formula	symmetry	theory	bulk modulus B [GPa]
ScPtCuZn	F-43m, No. 216	PET-OMat-S (machine-learned potential)	123